- α-CTa$_{2}$ in P-3m1, #164, V$_{Ta}^{×}$ center, 27-atom cell, Ta-rich: DFT-PBEsol formation enthalpy 5.40 eV
- VCr$_{7}$(100) slab in I4/mmm, #139, 10.0 Å film: DFT-r2SCAN specific surface energy 3.53 J/m^2
- IrSb in P63/mmc, (11-20) surface, 12.0 Å film: DFT-PBEsol near-Fermi-level density of states (DOS, window half-width ≈ 0.2 eV) 0.434 states/eV per atom
- ordered Bi$_{2}$Si$_{0.5}$Ge$_{0.5}$O$_{5}$ in Cm, #8: DFT-r2SCAN volume per atom 14.3 Å^3/atom
- Mn$_{3}$Co$_{5}$Ni$_{2}$(110) slab in P4/mmm, #123, 3.4 Å film: DFT-PBEsol (remark: not the ground state) vacuum work function 4.62 eV
- CoSI in C2/m, #12, 2D sheet, 2 layers: r2SCAN+rVV10 energy of cleavage 0.32 J/m^2
- CaPd2Au4 in I4/mmm, Cd substituting for Au, 1 in 16: r2SCAN+SOC near-Fermi-level density of states (DOS, window half-width ≈ 0.4 eV) 0.327 states/eV per atom
- Ti$_{4}$GaSiC$_{2}$ in P-6m2, #187, Hg$_{Ga}$ center, 1 in 4: revTPSS near-Fermi-level density of states (DOS, window half-width ≈ 0.4 eV) 0.387 states/eV per atom